Task: estimate the rMS-RPBEl result for a neutral Al-on-La antisite (Al_La) in intermetallic La2Cu3ZnAl4 [P-4m2] (pure-element reservoirs, 30-atom supercell) (remark: doubtful: it includes the strain energy of another functional's geometry).
Answer: E_form 3.13 eV

Q: What does r2SCAN give for a neutral Rb interstitial (Rb_i) in rubidium copper trifluoride [P4/mbm] (pure-element reservoirs, 30-atom supercell)?
A: The E_form is 1.46 eV.

Q: What does PET-MAD-S 1.6 (machine-learned potential) give for a neutral Ag vacancy in PtAgCu6 [P4/mmm] (32-atom cell, from the pure elements)?
A: The E_form is 1.25 eV.

Task: estimate the r2SCAN result for a neutral Y interstitial (Y_i) in LaYPS [R3m] (pure-element reservoirs, 52-atom supercell).
Answer: E_form 4.93 eV

Task: estimate the r2SCAN result for a neutral vacancy on the Mn sublattice (V_Mn) in rubidium manganese fluoride Rb2MnF5 [P4/mmm] (pure-element reservoirs, 32-atom supercell).
Answer: E_form 8.94 eV

Task: estimate the PBEsol result for a neutral In-on-Sc antisite (site 3 of 3) in Sc5ZrIn4 [P4/mmm] (40-atom cell, from the pure elements).
Answer: E_form -0.04 eV

Task: estimate the PET-MAD-S 1.6 (machine-learned potential) result for a neutral Zn-on-Ca antisite (Zn_Ca) (next to 6 Cu and 6 P) in calcium copper zinc phosphide Ca3Cu2Zn2P4 [P-3m1] (pure-element reservoirs, 33-atom supercell).
Answer: E_form 3.48 eV

Q: What does r2SCAN give for a neutral Al-on-Te antisite in Al2SnTe [I-42d] (32-atom cell, from the pure elements)?
A: The E_form is 3.16 eV.

Q: What does BEEF-vdW give for a neutral vacancy on the Sb sublattice (V_Sb) in indium gallium aluminum antimonide InGaAl2Sb4 [P-42m] (pure-element reservoirs, 32-atom supercell) (remark: doubtful: it includes the strain energy of another functional's geometry)?
A: The E_form is 0.22 eV.

Task: estimate the PET-OMAD-S (machine-learned potential) result for a neutral Ta-on-Hf antisite (Ta_Hf) in hafnium tantalum selenide HfTaSe4 [P-3m1] (pure-element reservoirs, 36-atom supercell) (remark: doubtful: it includes the strain energy of another functional's geometry).
Answer: E_form 1.65 eV

Q: What does HSE06+D3(BJ) give for a neutral In interstitial in In4Se3S [Imm2] (32-atom cell, from the pure elements) (remark: doubtful: it includes the strain energy of another functional's geometry)?
A: The E_form is 1.76 eV.

Task: estimate the vdW-DF-cx result for a neutral S vacancy (next to 4 Cd) in Cd3Zn3S2Se4 [P3m1] (48-atom cell, from the pure elements) (remark: doubtful: it includes the strain energy of another functional's geometry).
Answer: E_form 2.75 eV

Task: estimate the r2SCAN+SOC result for a neutral vacancy on the Mo sublattice (V_Mo) in intermetallic Mo3Cr [Pm-3n] (32-atom supercell, Mo-rich conditions).
Answer: E_form 3.55 eV

Task: estimate the MS-PBEl result for a neutral In interstitial (In_i) in indium gallium phosphide InGaP2 [Cm] (pure-element reservoirs, 32-atom supercell) (remark: doubtful: it includes the strain energy of another functional's geometry).
Answer: E_form 4.17 eV

Q: What does AM05 give for neutral interstitial Li (Li_i) in scandium gold oxide ScAuO3 [Cmmm] (pure-element reservoirs, 30-atom supercell) (remark: doubtful: it includes the strain energy of another functional's geometry)?
A: The E_form is -2.04 eV.

Task: estimate the HSE06 result for a neutral vacancy on the O sublattice (V_O) in calcium rhodium iron oxide Ca3RhFeO6 [R-3c] (pure-element reservoirs, 44-atom supercell).
Answer: E_form 3.60 eV

Q: What does PBEsol give for a neutral Se-on-Te antisite (Se_Te) (site 1 of 4) in Cd6SSeTe4 [P3m1] (pure-element reservoirs, 36-atom supercell)?
A: The E_form is -0.39 eV.

Task: estimate the r2SCAN result for a neutral Se-on-Te antisite (site 1 of 2) in Ge4SeTe3 [Cm] (24-atom cell, from the pure elements).
Answer: E_form -0.18 eV

Q: What does PET-MAD-S 1.6 (machine-learned potential) give for a neutral Se-on-Pt antisite (Se_Pt) in TiPtS2Se2 [Pm] (pure-element reservoirs, 24-atom supercell) (remark: doubtful: it includes the strain energy of another functional's geometry)?
A: The E_form is 2.26 eV.

Q: What does BEEF-vdW give for a neutral vacancy on the Se sublattice (V_Se) (site 1 of 3) in scandium tin selenide Sc6SnSe5 [C2/m] (pure-element reservoirs, 36-atom supercell) (remark: doubtful: it includes the strain energy of another functional's geometry)?
A: The E_form is 3.58 eV.

Task: estimate the OFR2 result for a neutral La vacancy (next to 1 Ge and 5 Se) in La5GeSe4 [I4/m] (30-atom cell, from the pure elements) (remark: doubtful: it includes the strain energy of another functional's geometry).
Answer: E_form 2.90 eV

Task: estimate the HSE06 result for a neutral vacancy on the P sublattice (V_P) (next to 4 S) in LaTl2P2S7 [C2/m] (pure-element reservoirs, 24-atom supercell) (remark: doubtful: it includes the strain energy of another functional's geometry).
Answer: E_form 3.69 eV

Task: estimate the PBEsol result for a neutral Ca-on-Sr antisite (Ca_Sr) in strontium calcium gallium germanide Sr2CaGa2Ge2 [Immm] (pure-element reservoirs, 35-atom supercell).
Answer: E_form -0.05 eV

Q: What does LDA give for a neutral vanadium-on-Ni antisite (site 3 of 3) in intermetallic V3Ni5 [Pbam] (32-atom supercell, Ni-rich conditions) (remark: doubtful: it includes the strain energy of another functional's geometry)?
A: The E_form is 1.14 eV.